Relaxed structures from a DFT study of a Si vacancy near the interface of pseudomorphic Si0.5Ge0.5 on Si(001)

They can include metastable forms and reference structures, such as a clean host or a free molecule. Learned potentials proposed many of the starting structures, and made any amorphous part.

A periodic cell (Ge60Si179, charge -3, net moment 1 μB), relaxed in r2SCAN:
239
Lattice="12.174 0 0 0 12.174 0 0 0 33.1968" pbc="T T T"
Ge 7.903 0.613 0.686
Si 11.584 1.839 0.665
Si 3.037 3.042 0.72
Si 6.663 4.286 0.663
Ge 10.335 5.49 0.659
Ge 1.822 6.69 0.707
Si 5.453 7.986 0.68
Ge 9.109 9.181 0.695
Ge 0.621 10.33 0.693
Si 4.26 11.591 0.72
Ge 6.064 6.127 2.048
Ge 0.02 0.039 2.107
Si 3.645 1.226 2.108
Ge 7.241 2.469 2.103
Ge 10.988 3.644 2.095
Si 2.405 4.832 2.107
Ge 9.778 7.333 2.127
Si 1.221 8.514 2.124
Si 4.886 9.78 2.095
Si 8.474 10.976 2.125
Si 1.86 0.623 3.515
Si 5.44 1.799 3.516
Ge 9.121 3.049 3.521
Si 0.62 4.266 3.52
Ge 4.223 5.483 3.5
Ge 7.893 6.737 3.526
Si 11.631 7.888 3.519
Ge 3.053 9.157 3.512
Si 6.679 10.37 3.512
Ge 10.316 11.565 3.507
Si 6.077 0.003 4.903
Ge 1.217 2.432 4.946
Ge 4.858 3.624 4.945
Si 0.02 6.069 4.89
Si 3.645 7.31 4.906
Si 7.285 8.569 4.901
Ge 10.99 9.706 4.911
Si 2.464 11.01 4.909
Ge 9.72 1.215 4.994
Ge 8.492 4.878 4.968
Si 7.849 0.61 6.336
Ge 1.843 6.657 6.318
Ge 5.476 7.899 6.298
Ge 9.122 9.086 6.333
Ge 0.646 10.415 6.343
Si 4.268 11.593 6.285
Si 11.573 1.811 6.384
Si 3.034 3.053 6.37
Si 6.685 4.215 6.361
Ge 10.393 5.475 6.356
Si 7.263 2.407 7.725
Si 10.99 3.619 7.736
Ge 4.857 9.771 7.713
Ge 8.551 10.981 7.738
Si 0.006 0.03 7.798
Ge 3.657 1.21 7.752
Si 2.464 4.844 7.756
Ge 6.088 6.044 7.766
Si 9.722 7.272 7.772
Ge 1.206 8.517 7.751
Ge 9.13 3.001 9.092
Si 7.931 6.674 9.144
Si 1.823 0.607 9.172
Si 5.487 1.849 9.157
Ge 0.632 4.225 9.169
Si 4.25 5.428 9.162
Ge 11.533 7.888 9.2
Ge 3.043 9.135 9.194
Ge 6.705 10.349 9.171
Si 10.384 11.53 9.161
Si 4.841 3.623 10.55
Ge 8.528 4.849 10.546
Si 2.412 10.983 10.549
Ge 6.111 0.046 10.592
Ge 9.74 1.167 10.569
Si 1.27 2.4 10.587
Si 0.045 6.058 10.583
Ge 3.671 7.241 10.601
Ge 7.319 8.473 10.59
Si 10.918 9.732 10.579
Si 7.941 0.593 12.03
Ge 11.61 1.788 11.989
Si 3.062 3.022 11.976
Ge 6.674 4.194 11.977
Ge 10.393 5.461 11.979
Si 1.837 6.604 11.991
Si 5.499 7.851 12
Si 9.131 9.144 11.993
Ge 0.599 10.343 11.952
Ge 4.223 11.579 11.973
Si 3.661 1.236 13.378
Si 7.339 2.395 13.402
Si 2.454 4.81 13.397
Ge 6.063 6.037 13.449
Ge 9.693 7.292 13.411
Ge 1.231 8.456 13.351
Ge 4.896 9.699 13.365
Si 8.563 10.949 13.379
Si 12.171 12.133 13.4
Ge 10.989 3.626 13.455
Ge 1.837 0.594 14.763
Ge 5.495 1.795 14.812
Si 9.111 3.038 14.799
Si 0.683 4.221 14.822
Si 4.231 5.387 14.846
Si 7.907 6.596 14.849
Ge 11.562 7.912 14.822
Ge 3.07 9.043 14.815
Ge 6.74 10.348 14.802
Si 10.369 11.533 14.766
Ge 9.738 1.195 16.164
Si 8.491 4.78 16.249
Ge 0.03 6.035 16.22
Si 3.665 7.207 16.212
Ge 7.317 8.449 16.218
Si 10.952 9.756 16.195
Ge 2.452 10.927 16.211
Si 6.097 12.145 16.238
Ge 1.301 2.416 16.282
Si 4.891 3.608 16.259
Si 7.917 0.597 17.589
Si 11.566 1.813 17.581
Si 10.328 5.434 17.573
Si 1.874 6.643 17.617
Si 5.459 7.824 17.594
Si 9.162 9.123 17.577
Si 0.587 10.331 17.579
Si 4.28 11.533 17.604
Si 3.187 2.917 17.727
Si 6.7 4.105 17.687
Si 10.957 3.638 18.938
Si 9.744 7.287 18.918
Si 1.23 8.5 18.931
Si 4.899 9.691 18.916
Si 8.491 10.932 18.918
Si 12.157 12.164 18.934
Si 2.498 4.804 18.973
Si 6.095 6.005 18.954
Si 7.215 2.224 19.144
Si 3.862 1.077 19.166
Si 1.833 0.579 20.26
Si 9.115 3.058 20.269
Si 0.623 4.243 20.286
Si 7.887 6.771 20.283
Si 11.563 7.911 20.28
Si 3.063 9.107 20.282
Si 6.586 10.627 20.268
Si 10.308 11.594 20.276
Si 4.331 5.312 20.36
Si 5.766 0.923 20.968
Si 1.243 2.419 21.64
Si 8.493 4.909 21.627
Si 0.002 6.085 21.635
Si 3.679 7.242 21.622
Si 7.24 8.688 21.563
Si 10.931 9.762 21.619
Si 2.431 10.953 21.646
Si 9.721 1.261 21.653
Si 4.972 3.369 21.658
Si 7.707 0.76 22.762
Si 4.331 11.799 22.756
Si 11.566 1.853 22.982
Si 3.059 3.079 23
Si 6.665 4.309 22.998
Si 10.325 5.513 22.979
Si 1.826 6.72 22.985
Si 5.469 7.997 22.957
Si 9.072 9.201 22.954
Si 0.584 10.37 22.977
Si 4.861 9.915 24.193
Si 8.414 11.101 24.2
Si 12.153 0.029 24.341
Si 3.618 1.235 24.328
Si 7.312 2.482 24.326
Si 10.946 3.686 24.341
Si 2.423 4.901 24.344
Si 6.076 6.163 24.322
Si 9.709 7.365 24.315
Si 1.204 8.557 24.332
Si 3.062 9.227 25.618
Si 6.666 10.418 25.629
Si 10.266 11.625 25.626
Si 1.805 0.645 25.701
Si 5.462 1.869 25.666
Si 9.118 3.08 25.703
Si 0.594 4.306 25.701
Si 4.255 5.532 25.685
Si 7.9 6.744 25.692
Si 11.541 7.959 25.684
Si 6.068 0.045 27.031
Si 4.861 3.692 27.039
Si 3.645 7.384 27.007
Si 7.281 8.59 27.017
Si 10.907 9.802 27.015
Si 2.418 10.994 27.043
Si 9.724 1.251 27.053
Si 1.2 2.475 27.058
Si 8.511 4.912 27.054
Si 12.15 6.136 27.055
Si 7.89 0.642 28.407
Si 11.552 1.858 28.417
Si 3.036 3.087 28.407
Si 6.683 4.293 28.413
Si 10.332 5.517 28.422
Si 1.821 6.759 28.389
Si 5.465 7.958 28.388
Si 9.102 9.177 28.4
Si 0.578 10.391 28.385
Si 4.247 11.603 28.402
Si 0 0.034 29.775
Si 3.64 1.254 29.77
Si 7.287 2.461 29.779
Si 10.944 3.683 29.78
Si 2.429 4.923 29.759
Si 6.066 6.125 29.761
Si 9.711 7.346 29.77
Si 1.194 8.572 29.761
Si 4.855 9.772 29.76
Si 8.504 10.997 29.777
Si 1.828 0.633 31.148
Si 5.457 1.855 31.147
Si 9.118 3.064 31.14
Si 0.612 4.288 31.128
Si 4.249 5.514 31.144
Si 7.884 6.728 31.135
Si 11.546 7.949 31.123
Si 3.032 9.166 31.129
Si 6.673 10.377 31.133
Si 10.345 11.6 31.129
Si 6.047 0.016 32.501
Si 9.758 1.245 32.504
Si 1.228 2.464 32.511
Si 4.836 3.676 32.517
Si 8.472 4.883 32.487
Si 12.167 6.117 32.467
Si 3.654 7.347 32.502
Si 7.266 8.55 32.498
Si 10.947 9.772 32.483
Si 2.465 10.985 32.512

A periodic cell (Ge60Si179, charge -3, net moment 1 μB), relaxed in r2SCAN:
239
Lattice="12.174 0 0 0 12.174 0 0 0 33.1968" pbc="T T T"
Ge 7.908 0.596 0.691
Si 11.587 1.819 0.677
Si 3.042 3.023 0.733
Si 6.67 4.267 0.674
Ge 10.342 5.473 0.671
Ge 1.832 6.672 0.721
Si 5.465 7.967 0.691
Ge 9.116 9.165 0.704
Ge 0.627 10.312 0.702
Si 4.266 11.574 0.727
Ge 0.024 0.022 2.115
Si 3.65 1.208 2.115
Ge 7.247 2.453 2.11
Ge 10.994 3.629 2.103
Si 2.412 4.817 2.116
Ge 6.072 6.11 2.057
Ge 9.783 7.32 2.134
Si 1.226 8.499 2.13
Si 4.892 9.765 2.099
Si 8.479 10.963 2.13
Si 1.862 0.617 3.519
Si 5.442 1.792 3.52
Ge 9.123 3.043 3.525
Si 0.624 4.26 3.524
Ge 4.227 5.477 3.505
Ge 7.896 6.732 3.532
Si 11.633 7.882 3.523
Ge 3.056 9.153 3.514
Si 6.681 10.365 3.514
Ge 10.317 11.559 3.511
Si 6.079 0 4.904
Ge 1.22 2.429 4.947
Ge 4.86 3.619 4.947
Si 0.021 6.066 4.892
Si 3.645 7.308 4.905
Si 7.284 8.566 4.901
Ge 10.991 9.703 4.912
Si 2.465 11.006 4.91
Ge 9.722 1.213 4.995
Ge 8.494 4.874 4.97
Si 7.847 0.618 6.333
Ge 1.841 6.662 6.316
Ge 5.472 7.906 6.295
Ge 9.119 9.093 6.33
Ge 0.644 10.422 6.339
Si 4.266 11.6 6.283
Si 11.572 1.819 6.381
Si 3.033 3.057 6.369
Si 6.683 4.221 6.36
Ge 10.391 5.481 6.354
Si 7.26 2.415 7.723
Si 10.987 3.628 7.731
Ge 1.202 8.525 7.743
Ge 4.853 9.78 7.708
Ge 8.549 10.991 7.731
Si 0.006 0.041 7.789
Ge 3.655 1.217 7.75
Si 2.461 4.851 7.753
Ge 6.08 6.053 7.759
Si 9.716 7.282 7.765
Ge 9.125 3.019 9.085
Si 7.919 6.695 9.131
Si 10.382 11.552 9.147
Si 1.818 0.622 9.167
Si 5.482 1.866 9.153
Ge 0.626 4.241 9.162
Si 4.244 5.444 9.157
Ge 11.525 7.906 9.187
Ge 3.035 9.154 9.185
Ge 6.7 10.37 9.161
Si 4.833 3.642 10.544
Ge 8.512 4.873 10.526
Si 2.404 11 10.543
Ge 6.106 0.065 10.586
Ge 9.736 1.186 10.559
Si 1.263 2.418 10.578
Si 0.033 6.079 10.568
Ge 3.661 7.263 10.588
Ge 7.314 8.498 10.575
Si 10.917 9.757 10.56
Ge 0.588 10.364 11.943
Si 7.935 0.622 12.019
Ge 11.603 1.811 11.979
Si 3.05 3.049 11.966
Ge 6.666 4.222 11.966
Ge 10.371 5.496 11.953
Si 1.821 6.636 11.973
Si 5.49 7.886 11.978
Si 9.128 9.186 11.967
Ge 4.214 11.604 11.964
Ge 1.218 8.48 13.348
Si 3.647 1.262 13.365
Si 7.334 2.425 13.389
Ge 10.96 3.661 13.42
Si 2.433 4.848 13.373
Ge 6.057 6.079 13.422
Ge 9.694 7.344 13.375
Ge 4.886 9.727 13.353
Si 8.559 10.98 13.366
Si 12.16 12.154 13.391
Ge 1.824 0.62 14.752
Ge 5.483 1.833 14.788
Si 9.105 3.066 14.789
Si 0.638 4.276 14.778
Si 4.212 5.451 14.803
Si 7.91 6.666 14.8
Ge 11.545 7.946 14.82
Ge 3.058 9.076 14.804
Ge 6.734 10.379 14.782
Si 10.361 11.558 14.763
Si 6.085 0.005 16.209
Ge 9.732 1.218 16.165
Ge 1.228 2.469 16.211
Si 4.867 3.675 16.191
Si 8.512 4.864 16.179
Ge 0.012 6.069 16.22
Si 3.659 7.25 16.209
Ge 7.314 8.49 16.206
Si 10.938 9.787 16.202
Ge 2.437 10.953 16.208
Si 7.902 0.606 17.569
Si 11.561 1.828 17.592
Si 3.094 3.039 17.594
Si 6.696 4.26 17.556
Si 10.314 5.457 17.583
Si 1.856 6.698 17.607
Si 5.452 7.902 17.587
Si 9.145 9.158 17.587
Si 0.576 10.359 17.587
Si 4.279 11.565 17.581
Si 7.252 2.414 18.932
Si 6.089 6.08 18.934
Si 9.737 7.313 18.929
Si 1.231 8.54 18.946
Si 4.916 9.757 18.945
Si 12.169 0.008 18.963
Si 3.718 1.218 18.958
Si 10.927 3.638 18.954
Si 2.457 4.857 18.951
Si 8.466 10.957 18.95
Si 1.865 0.595 20.289
Si 9.084 3.025 20.294
Si 0.606 4.246 20.289
Si 4.295 5.412 20.318
Si 7.892 6.764 20.3
Si 11.569 7.919 20.291
Si 3.076 9.156 20.293
Si 10.306 11.588 20.292
Si 5.587 1.541 20.367
Si 6.6 10.63 20.357
Si 1.199 2.408 21.647
Si 4.913 3.502 21.604
Si 8.493 4.889 21.631
Si 0.003 6.084 21.643
Si 3.68 7.293 21.632
Si 7.266 8.67 21.594
Si 10.97 9.765 21.642
Si 9.576 1.176 21.692
Si 2.59 11.004 21.692
Si 7.599 0.51 22.916
Si 4.563 11.673 22.921
Si 11.495 1.802 22.97
Si 3.058 3.008 22.99
Si 6.68 4.231 22.996
Si 10.334 5.479 22.989
Si 1.842 6.696 22.99
Si 5.496 7.952 22.99
Si 9.114 9.167 22.988
Si 0.672 10.376 22.968
Si 12.169 0.001 24.343
Si 3.677 1.172 24.336
Si 7.299 2.383 24.331
Si 10.944 3.642 24.343
Si 2.446 4.853 24.334
Si 6.085 6.091 24.327
Si 9.728 7.322 24.334
Si 1.227 8.535 24.34
Si 4.872 9.795 24.327
Si 8.486 11.004 24.331
Si 1.831 0.617 25.693
Si 5.47 1.839 25.712
Si 9.113 3.03 25.697
Si 0.608 4.258 25.694
Si 4.264 5.482 25.701
Si 7.91 6.691 25.702
Si 11.563 7.923 25.695
Si 3.059 9.144 25.691
Si 6.698 10.336 25.713
Si 10.332 11.563 25.693
Si 6.084 0 27.06
Si 9.742 1.215 27.065
Si 1.217 2.438 27.062
Si 4.87 3.658 27.072
Si 8.521 4.861 27.062
Si 12.172 6.09 27.056
Si 3.647 7.31 27.056
Si 7.302 8.514 27.071
Si 10.951 9.744 27.064
Si 2.43 10.962 27.055
Si 7.909 0.606 28.424
Si 11.567 1.831 28.427
Si 3.041 3.052 28.428
Si 6.697 4.26 28.433
Si 10.347 5.478 28.423
Si 1.825 6.701 28.424
Si 5.473 7.904 28.424
Si 9.128 9.127 28.431
Si 0.61 10.352 28.421
Si 4.257 11.568 28.421
Si 0.011 0.005 29.787
Si 3.648 1.22 29.786
Si 7.3 2.427 29.794
Si 10.957 3.653 29.792
Si 2.434 4.876 29.791
Si 6.079 6.082 29.793
Si 9.734 7.301 29.79
Si 1.219 8.531 29.787
Si 4.865 9.736 29.776
Si 8.519 10.96 29.791
Si 11.563 7.918 31.141
Si 6.683 10.349 31.143
Si 10.356 11.573 31.141
Si 1.835 0.608 31.163
Si 5.466 1.828 31.158
Si 9.129 3.04 31.151
Si 0.616 4.256 31.152
Si 4.257 5.479 31.166
Si 7.901 6.697 31.153
Si 3.05 9.132 31.151
Si 9.767 1.221 32.513
Si 1.234 2.435 32.529
Si 4.844 3.645 32.533
Si 8.483 4.855 32.502
Si 0.005 6.091 32.485
Si 3.669 7.318 32.52
Si 7.278 8.525 32.508
Si 10.956 9.747 32.493
Si 2.472 10.958 32.523
Si 6.055 12.164 32.509

A periodic cell (Ge60Si179, charge -3, net moment 1 μB), relaxed in r2SCAN:
239
Lattice="12.174 0 0 0 12.174 0 0 0 33.1968" pbc="T T T"
Ge 7.91 0.596 0.687
Si 11.59 1.819 0.672
Si 3.045 3.023 0.725
Si 6.675 4.266 0.664
Ge 10.344 5.473 0.661
Ge 1.832 6.672 0.711
Si 5.463 7.967 0.682
Ge 9.115 9.164 0.696
Ge 0.627 10.312 0.696
Si 4.266 11.574 0.722
Ge 6.073 6.11 2.05
Ge 0.025 0.022 2.111
Si 3.651 1.209 2.112
Ge 7.248 2.454 2.106
Ge 10.995 3.63 2.098
Si 2.412 4.817 2.11
Ge 9.784 7.318 2.128
Si 1.226 8.498 2.124
Si 4.892 9.764 2.095
Si 8.48 10.962 2.126
Si 1.862 0.617 3.517
Si 5.444 1.793 3.518
Ge 9.124 3.045 3.523
Si 0.625 4.26 3.521
Ge 4.228 5.477 3.501
Ge 7.897 6.731 3.528
Si 11.634 7.881 3.52
Ge 3.056 9.151 3.511
Si 6.681 10.364 3.512
Ge 10.318 11.558 3.51
Si 6.079 0 4.904
Ge 1.22 2.43 4.947
Ge 4.86 3.62 4.947
Si 0.021 6.066 4.891
Si 3.645 7.307 4.905
Si 7.284 8.565 4.901
Ge 10.991 9.702 4.911
Si 2.465 11.006 4.909
Ge 9.723 1.213 4.995
Ge 8.494 4.875 4.97
Si 7.848 0.618 6.335
Ge 1.841 6.662 6.319
Ge 5.472 7.906 6.297
Ge 9.119 9.092 6.331
Ge 0.644 10.42 6.341
Si 4.266 11.6 6.285
Si 11.573 1.82 6.383
Si 3.033 3.058 6.371
Si 6.683 4.222 6.363
Ge 10.392 5.481 6.357
Si 7.262 2.416 7.726
Si 10.988 3.629 7.737
Ge 1.2 8.524 7.749
Ge 4.851 9.78 7.711
Ge 8.548 10.99 7.734
Si 0.006 0.041 7.793
Ge 3.655 1.218 7.753
Si 2.46 4.851 7.758
Ge 6.08 6.053 7.765
Si 9.716 7.282 7.771
Ge 9.127 3.018 9.093
Si 7.92 6.694 9.139
Si 1.817 0.623 9.172
Si 5.483 1.867 9.157
Ge 0.626 4.242 9.172
Si 4.242 5.446 9.166
Ge 11.523 7.904 9.197
Ge 3.033 9.155 9.193
Ge 6.698 10.37 9.164
Si 10.382 11.551 9.152
Ge 8.515 4.872 10.538
Ge 6.105 0.065 10.591
Ge 9.738 1.184 10.567
Si 1.263 2.417 10.587
Si 4.835 3.642 10.552
Si 0.032 6.079 10.584
Ge 3.656 7.265 10.601
Ge 7.31 8.498 10.583
Si 10.915 9.758 10.569
Si 2.401 11.002 10.552
Si 7.934 0.621 12.026
Ge 11.604 1.806 11.991
Si 3.052 3.048 11.975
Ge 6.667 4.223 11.978
Ge 10.373 5.49 11.973
Si 1.817 6.643 11.993
Si 5.487 7.886 11.991
Si 9.124 9.188 11.975
Ge 0.585 10.369 11.956
Ge 4.214 11.605 11.97
Si 3.649 1.26 13.376
Si 7.332 2.421 13.4
Ge 10.962 3.647 13.441
Si 2.434 4.846 13.383
Ge 6.056 6.079 13.437
Ge 9.69 7.346 13.385
Ge 1.213 8.494 13.371
Ge 4.886 9.73 13.364
Si 8.555 10.983 13.378
Si 12.159 12.154 13.415
Ge 1.832 0.616 14.771
Ge 5.483 1.827 14.804
Si 9.099 3.056 14.807
Si 0.649 4.262 14.791
Si 4.211 5.445 14.819
Si 7.908 6.672 14.815
Ge 11.529 7.962 14.837
Ge 3.063 9.087 14.824
Ge 6.731 10.386 14.799
Si 10.35 11.562 14.783
Si 6.083 0.006 16.237
Ge 9.712 1.211 16.202
Ge 1.252 2.461 16.24
Si 4.868 3.666 16.209
Si 8.511 4.864 16.185
Ge 0.01 6.069 16.203
Si 3.659 7.251 16.216
Ge 7.312 8.501 16.224
Si 10.91 9.798 16.235
Ge 2.454 10.962 16.244
Si 7.877 0.604 17.628
Si 11.562 1.83 17.593
Si 3.126 3.01 17.645
Si 6.697 4.258 17.566
Si 10.319 5.469 17.569
Si 1.848 6.687 17.593
Si 5.449 7.905 17.596
Si 9.107 9.191 17.644
Si 0.572 10.359 17.589
Si 4.3 11.569 17.638
Si 10.95 3.661 18.938
Si 2.462 4.859 18.947
Si 6.088 6.08 18.93
Si 9.73 7.313 18.926
Si 1.204 8.517 18.928
Si 12.167 0.009 18.958
Si 7.262 2.44 18.973
Si 4.901 9.733 18.983
Si 3.791 1.21 19.062
Si 8.387 10.969 19.06
Si 1.861 0.597 20.291
Si 9.129 3.046 20.28
Si 0.618 4.255 20.285
Si 4.28 5.465 20.307
Si 7.905 6.712 20.29
Si 11.556 7.91 20.288
Si 3.028 9.134 20.276
Si 10.309 11.588 20.297
Si 5.658 1.662 20.529
Si 6.517 10.509 20.526
Si 1.23 2.425 21.641
Si 4.911 3.616 21.622
Si 8.516 4.875 21.636
Si 0.003 6.084 21.642
Si 3.657 7.307 21.636
Si 7.269 8.556 21.615
Si 10.94 9.749 21.637
Si 9.682 1.226 21.667
Si 2.484 10.954 21.662
Si 7.671 0.641 22.765
Si 4.498 11.533 22.76
Si 11.553 1.827 22.977
Si 3.08 3.02 22.982
Si 6.695 4.27 23.008
Si 10.342 5.487 22.994
Si 1.835 6.687 22.994
Si 5.483 7.909 23.003
Si 9.094 9.155 22.983
Si 0.616 10.35 22.975
Si 3.732 1.122 24.227
Si 8.442 11.053 24.23
Si 12.171 0.001 24.336
Si 7.318 2.404 24.297
Si 10.958 3.654 24.346
Si 2.447 4.847 24.339
Si 9.729 7.327 24.34
Si 1.215 8.523 24.343
Si 4.859 9.772 24.293
Si 6.087 6.089 24.356
Si 1.876 0.602 25.636
Si 10.297 11.574 25.642
Si 5.482 1.816 25.656
Si 9.119 3.038 25.685
Si 0.616 4.261 25.7
Si 4.262 5.47 25.708
Si 7.915 6.702 25.709
Si 11.559 7.92 25.701
Si 3.057 9.137 25.679
Si 6.692 10.357 25.657
Si 6.086 -0.001 27.034
Si 9.739 1.214 27.044
Si 1.241 2.417 27.029
Si 4.874 3.629 27.044
Si 3.648 7.308 27.049
Si 7.303 8.542 27.044
Si 10.935 9.762 27.035
Si 2.438 10.962 27.035
Si 8.524 4.862 27.056
Si 0 6.09 27.06
Si 7.908 0.607 28.406
Si 11.579 1.82 28.396
Si 3.048 3.041 28.412
Si 6.695 4.249 28.413
Si 10.348 5.475 28.421
Si 1.828 6.703 28.42
Si 5.478 7.914 28.404
Si 9.125 9.138 28.415
Si 0.604 10.362 28.392
Si 4.262 11.568 28.403
Si 0.012 0.004 29.774
Si 3.652 1.214 29.776
Si 7.302 2.424 29.783
Si 10.967 3.642 29.773
Si 2.44 4.871 29.776
Si 6.081 6.082 29.77
Si 9.732 7.306 29.776
Si 1.214 8.54 29.769
Si 4.867 9.738 29.764
Si 8.518 10.964 29.78
Si 5.468 1.826 31.15
Si 9.136 3.034 31.136
Si 0.621 4.251 31.139
Si 7.899 6.696 31.138
Si 11.562 7.922 31.127
Si 3.047 9.136 31.137
Si 6.684 10.35 31.135
Si 10.357 11.575 31.131
Si 1.837 0.606 31.153
Si 4.261 5.479 31.151
Si 9.769 1.221 32.507
Si 1.237 2.434 32.521
Si 4.848 3.647 32.523
Si 8.488 4.853 32.488
Si 0.007 6.091 32.47
Si 3.667 7.319 32.506
Si 7.277 8.523 32.498
Si 10.956 9.748 32.485
Si 2.473 10.959 32.516
Si 6.056 12.164 32.504
